| Crystal | Symmetry | Case | Theory | Result |
|---|---|---|---|---|
| Cu5Si3 | Pbam, #55 | start: r²SCAN | G₀W₀@r2SCAN | lifetime of electrons at 2 eV by G0W0 14.3 fs; inelastic mean free path of electrons at 2 eV by G0W0 12.4 nm; lifetime of holes at 2 eV by G0W0 16.1 fs; inelastic mean free path of holes at 2 eV by G0W0 6.9 nm; inelastic mean free path of electrons at 5 eV by G0W0 2.7 nm |
| WC-type HfS | P-6m2 | - | G₀W₀@r2SCAN | lifetime of electrons at 2 eV by G0W0 14.0 fs; inelastic mean free path of electrons at 2 eV by G0W0 8.9 nm; inelastic mean free path of electrons at 5 eV by G0W0 1.1 nm; lifetime of holes at 2 eV by G0W0 11.2 fs; inelastic mean free path of holes at 2 eV by G0W0 4.8 nm |
| Ag4Au3Zn | P4/mmm, #123 | start: r²SCAN | G₀W₀@r2SCAN | lifetime of electrons at 2 eV by G0W0 14.4 fs; inelastic mean free path of electrons at 2 eV by G0W0 19.7 nm; lifetime of holes at 2 eV by G0W0 18.0 fs; inelastic mean free path of holes at 2 eV by G0W0 14.5 nm; inelastic mean free path of electrons at 5 eV by G0W0 4.3 nm |
| TiNbS4 | P-3m1, #164 | - | G₀W₀@r2SCAN | lifetime of electrons at 2 eV by G0W0 2.7 fs; inelastic mean free path of electrons at 2 eV by G0W0 0.5 nm; inelastic mean free path of electrons at 5 eV by G0W0 0.5 nm; lifetime of holes at 2 eV by G0W0 10.0 fs; inelastic mean free path of holes at 2 eV by G0W0 4.3 nm |
| NaPd3H | Amm2, #38 | - | G₀W₀@r2SCAN | lifetime of electrons at 2 eV by G0W0 7.2 fs; inelastic mean free path of electrons at 2 eV by G0W0 6.4 nm; inelastic mean free path of electrons at 5 eV by G0W0 1.7 nm; lifetime of holes at 2 eV by G0W0 2.5 fs; inelastic mean free path of holes at 2 eV by G0W0 0.6 nm |
| HfTaC2 | R-3m, #166 | - | G₀W₀@r2SCAN | lifetime of electrons at 2 eV by G0W0 10.5 fs; inelastic mean free path of electrons at 2 eV by G0W0 8.2 nm; inelastic mean free path of electrons at 5 eV by G0W0 1.8 nm; lifetime of holes at 2 eV by G0W0 17.7 fs; inelastic mean free path of holes at 2 eV by G0W0 13.2 nm |
| In2Ga2Te3 | R-3m, #166 | start: r²SCAN | G₀W₀@r2SCAN | lifetime of electrons at 2 eV by G0W0 10.0 fs; inelastic mean free path of electrons at 2 eV by G0W0 6.9 nm; lifetime of holes at 2 eV by G0W0 8.2 fs; inelastic mean free path of holes at 2 eV by G0W0 5.3 nm; inelastic mean free path of electrons at 5 eV by G0W0 2.0 nm |
| Ag3Au2In | P-3m1, #164 | - | G₀W₀@r2SCAN | lifetime of electrons at 2 eV by G0W0 21.3 fs; inelastic mean free path of electrons at 2 eV by G0W0 26.0 nm; inelastic mean free path of electrons at 5 eV by G0W0 4.9 nm; lifetime of holes at 2 eV by G0W0 14.3 fs; inelastic mean free path of holes at 2 eV by G0W0 12.8 nm |
| LiWN2 | P63/mmc | start: r²SCAN | G₀W₀@r2SCAN | lifetime of electrons at 2 eV by G0W0 1.2 fs; inelastic mean free path of electrons at 2 eV by G0W0 0.6 nm; lifetime of holes at 2 eV by G0W0 2.8 fs; inelastic mean free path of holes at 2 eV by G0W0 1.1 nm; inelastic mean free path of electrons at 5 eV by G0W0 0.5 nm |
| tetragonal SnP | - | - | G₀W₀@r2SCAN | lifetime of electrons at 2 eV by G0W0 18.0 fs; inelastic mean free path of electrons at 2 eV by G0W0 15.6 nm; inelastic mean free path of electrons at 5 eV by G0W0 2.7 nm; lifetime of holes at 2 eV by G0W0 16.1 fs; inelastic mean free path of holes at 2 eV by G0W0 13.4 nm |
| HfGeSi | Cmcm, #63 | start: r²SCAN | G₀W₀@r2SCAN | lifetime of electrons at 2 eV by G0W0 15.5 fs; inelastic mean free path of electrons at 2 eV by G0W0 8.0 nm; lifetime of holes at 2 eV by G0W0 17.1 fs; inelastic mean free path of holes at 2 eV by G0W0 9.7 nm; inelastic mean free path of electrons at 5 eV by G0W0 1.6 nm |
| Ta4Be2C5 | P-3m1, #164 | start: r²SCAN | G₀W₀@r2SCAN | lifetime of electrons at 2 eV by G0W0 11.2 fs; inelastic mean free path of electrons at 2 eV by G0W0 5.7 nm; lifetime of holes at 2 eV by G0W0 15.7 fs; inelastic mean free path of holes at 2 eV by G0W0 7.3 nm; inelastic mean free path of electrons at 5 eV by G0W0 1.5 nm |
| Sc3SeS3 | Cm, #8 | start: r²SCAN | G₀W₀@r2SCAN | lifetime of electrons at 2 eV by G0W0 1.9 fs; inelastic mean free path of electrons at 2 eV by G0W0 0.3 nm; lifetime of holes at 2 eV by G0W0 21.4 fs; inelastic mean free path of holes at 2 eV by G0W0 5.5 nm; inelastic mean free path of electrons at 5 eV by G0W0 0.8 nm |
| rock salt HfC | - | - | G₀W₀@r2SCAN | lifetime of electrons at 2 eV by G0W0 16.7 fs; inelastic mean free path of electrons at 2 eV by G0W0 18.0 nm; inelastic mean free path of electrons at 5 eV by G0W0 4.1 nm; lifetime of holes at 2 eV by G0W0 14.4 fs; inelastic mean free path of holes at 2 eV by G0W0 8.1 nm |
| CoHfTe | F-43m, #216 | - | G₀W₀@r2SCAN | lifetime of electrons at 2 eV by G0W0 3.6 fs; inelastic mean free path of electrons at 2 eV by G0W0 1.4 nm; inelastic mean free path of electrons at 5 eV by G0W0 0.8 nm; lifetime of holes at 2 eV by G0W0 12.6 fs; inelastic mean free path of holes at 2 eV by G0W0 1.9 nm |
| InGa3 | Cmcm, #63 | start: r²SCAN | G₀W₀@r2SCAN | lifetime of electrons at 2 eV by G0W0 11.6 fs; inelastic mean free path of electrons at 2 eV by G0W0 13.7 nm; lifetime of holes at 2 eV by G0W0 10.4 fs; inelastic mean free path of holes at 2 eV by G0W0 11.0 nm; inelastic mean free path of electrons at 5 eV by G0W0 2.5 nm |
| YZr3N4 | Pm-3m, #221 | - | G₀W₀@r2SCAN | lifetime of electrons at 2 eV by G0W0 5.5 fs; inelastic mean free path of electrons at 2 eV by G0W0 3.4 nm; inelastic mean free path of electrons at 5 eV by G0W0 1.1 nm; lifetime of holes at 2 eV by G0W0 6.3 fs; inelastic mean free path of holes at 2 eV by G0W0 5.0 nm |
| BiTaS2 | P6_3/mmc, #194 | start: r²SCAN | G₀W₀@r2SCAN | lifetime of electrons at 2 eV by G0W0 5.2 fs; inelastic mean free path of electrons at 2 eV by G0W0 4.8 nm; lifetime of holes at 2 eV by G0W0 8.5 fs; inelastic mean free path of holes at 2 eV by G0W0 4.3 nm; inelastic mean free path of electrons at 5 eV by G0W0 0.8 nm |
| Ta3SiN4 | Pm-3m, #221 | - | G₀W₀@r2SCAN | lifetime of electrons at 2 eV by G0W0 3.9 fs; inelastic mean free path of electrons at 2 eV by G0W0 1.9 nm; inelastic mean free path of electrons at 5 eV by G0W0 1.2 nm; lifetime of holes at 2 eV by G0W0 5.9 fs; inelastic mean free path of holes at 2 eV by G0W0 5.8 nm |
| PdTe2 | P-3m1 | - | G₀W₀@r2SCAN | lifetime of electrons at 2 eV by G0W0 4.0 fs; inelastic mean free path of electrons at 2 eV by G0W0 2.4 nm; inelastic mean free path of electrons at 5 eV by G0W0 2.4 nm; lifetime of holes at 2 eV by G0W0 8.6 fs; inelastic mean free path of holes at 2 eV by G0W0 6.1 nm |
| Hf2Sb3 | P4/nmm, #129 | start: r²SCAN | G₀W₀@r2SCAN | lifetime of electrons at 2 eV by G0W0 10.0 fs; inelastic mean free path of electrons at 2 eV by G0W0 3.2 nm; lifetime of holes at 2 eV by G0W0 9.9 fs; inelastic mean free path of holes at 2 eV by G0W0 3.5 nm; inelastic mean free path of electrons at 5 eV by G0W0 0.7 nm |
| Pt2Sn5 | R-3m, #166 | - | G₀W₀@r2SCAN | lifetime of electrons at 2 eV by G0W0 12.5 fs; inelastic mean free path of electrons at 2 eV by G0W0 10.9 nm; inelastic mean free path of electrons at 5 eV by G0W0 2.7 nm; lifetime of holes at 2 eV by G0W0 12.4 fs; inelastic mean free path of holes at 2 eV by G0W0 7.3 nm |
| AgGa3 | R-3m, #166 | - | G₀W₀@r2SCAN | lifetime of electrons at 2 eV by G0W0 13.3 fs; inelastic mean free path of electrons at 2 eV by G0W0 16.6 nm; inelastic mean free path of electrons at 5 eV by G0W0 4.0 nm; lifetime of holes at 2 eV by G0W0 12.4 fs; inelastic mean free path of holes at 2 eV by G0W0 13.3 nm |
| Pd5Si3 | Pbam, #55 | start: r²SCAN | G₀W₀@r2SCAN | lifetime of electrons at 2 eV by G0W0 8.6 fs; inelastic mean free path of electrons at 2 eV by G0W0 4.6 nm; lifetime of holes at 2 eV by G0W0 9.0 fs; inelastic mean free path of holes at 2 eV by G0W0 2.0 nm; inelastic mean free path of electrons at 5 eV by G0W0 1.6 nm |
| Te3Se4 | C2/c, #15 | start: r²SCAN | G₀W₀@r2SCAN | lifetime of electrons at 2 eV by G0W0 6.5 fs; inelastic mean free path of electrons at 2 eV by G0W0 2.2 nm; lifetime of holes at 2 eV by G0W0 3.8 fs; inelastic mean free path of holes at 2 eV by G0W0 1.2 nm; inelastic mean free path of electrons at 5 eV by G0W0 2.3 nm |
| Ti2Ta | I4/mmm | start: r²SCAN | G₀W₀@r2SCAN | lifetime of electrons at 2 eV by G0W0 3.3 fs; inelastic mean free path of electrons at 2 eV by G0W0 1.7 nm; lifetime of holes at 2 eV by G0W0 2.3 fs; inelastic mean free path of holes at 2 eV by G0W0 0.9 nm; inelastic mean free path of electrons at 5 eV by G0W0 0.4 nm |
| InGa5N4 | P3m1 | start: r²SCAN | G₀W₀@r2SCAN | lifetime of electrons at 2 eV by G0W0 7.2 fs; inelastic mean free path of electrons at 2 eV by G0W0 6.0 nm; lifetime of holes at 2 eV by G0W0 9.2 fs; inelastic mean free path of holes at 2 eV by G0W0 5.7 nm; inelastic mean free path of electrons at 5 eV by G0W0 1.8 nm |
| rock salt ZrP | - | - | G₀W₀@r2SCAN | lifetime of electrons at 2 eV by G0W0 5.7 fs; inelastic mean free path of electrons at 2 eV by G0W0 3.4 nm; inelastic mean free path of electrons at 5 eV by G0W0 1.3 nm; lifetime of holes at 2 eV by G0W0 12.1 fs; inelastic mean free path of holes at 2 eV by G0W0 8.6 nm |
| Os4AlSi3 | Im-3m, #229 | start: r²SCAN | G₀W₀@r2SCAN | lifetime of electrons at 2 eV by G0W0 13.2 fs; inelastic mean free path of electrons at 2 eV by G0W0 5.0 nm; lifetime of holes at 2 eV by G0W0 8.8 fs; inelastic mean free path of holes at 2 eV by G0W0 4.0 nm; inelastic mean free path of electrons at 5 eV by G0W0 3.3 nm |
| SnSb4As3 | R3m, #160 | start: r²SCAN | G₀W₀@r2SCAN | lifetime of electrons at 2 eV by G0W0 15.7 fs; inelastic mean free path of electrons at 2 eV by G0W0 9.7 nm; lifetime of holes at 2 eV by G0W0 8.1 fs; inelastic mean free path of holes at 2 eV by G0W0 4.9 nm; inelastic mean free path of electrons at 5 eV by G0W0 1.9 nm |
| In3SnN4 | P-43m | - | G₀W₀@r2SCAN | lifetime of electrons at 2 eV by G0W0 2.9 fs; inelastic mean free path of electrons at 2 eV by G0W0 1.9 nm; inelastic mean free path of electrons at 5 eV by G0W0 0.8 nm; lifetime of holes at 2 eV by G0W0 1.9 fs; inelastic mean free path of holes at 2 eV by G0W0 1.4 nm |
| Au2Zn3 | Fdd2, #43 | start: r²SCAN | G₀W₀@r2SCAN | lifetime of electrons at 2 eV by G0W0 15.5 fs; inelastic mean free path of electrons at 2 eV by G0W0 16.8 nm; lifetime of holes at 2 eV by G0W0 19.8 fs; inelastic mean free path of holes at 2 eV by G0W0 18.9 nm; inelastic mean free path of electrons at 5 eV by G0W0 4.0 nm |